Simulation summary

We ran r2SCAN on HSE06 geometries on the Zr_Al–O_N pair in wurtzite aluminium nitride in P63mc, no. 186 (charge 0, spin 1, about Cs symmetry, nucleus: Al with 4 N at 1.87 to 1.91 Å, 2.9 Å from the atom with the most spin, mean of 2 alike) (remark: the ground state is unsure; the isotropic part lacks core polarization) and found that its isotropic ²⁷Al hyperfine coupling a is 6.75 MHz and its axial ²⁷Al hyperfine coupling b (A∥ = a + 2b) is 0.62 MHz.